Calculated properties

| Formula | Symmetry | System | Functional | Result |
|---|---|---|---|---|
| HfO2 | Pca21, #29 | polar orthorhombic phase (b < c < a), tension in the [001] direction, other stresses zero | r2SCAN meta-GGA | true tensile stress at 1% strain 3.64 GPa; true tensile stress at 2.5% strain 9.03 GPa; true tensile stress at 5% strain 17.6 GPa; true tensile stress at 7.5% strain 24.5 GPa; true tensile stress at 8.8% strain 26.5 GPa; true tensile stress at 9.1% strain 26.6 GPa |
| AlSb | F-43m, #216 | under [100] uniaxial tensile stress | RPBE | true tensile stress at 15% strain 8.84 GPa; true tensile stress at 17.5% strain 10.2 GPa; true tensile stress at 20% strain 11.3 GPa; true tensile stress at 22.5% strain 12.3 GPa; true tensile stress at 25% strain 12.9 GPa; true tensile stress at 27.5% strain 13.3 GPa |